Computed values

Si substituting for Al at the Σ5 (310)[001] symmetric tilt grain boundary in RuAl with the CsCl structure, solute coverage of one atom per 0.84 nm²
functional: RPBE
remark: not checked against measurements
energy change on moving the solute from a substitutional site in bulk RuAl to the most stable segregation site: -0.28 eV